Simulation summary

NbMoSe₄ in P6̄m2 was studied in optB88-vdW, where its formation energy equals -0.74 eV/atom.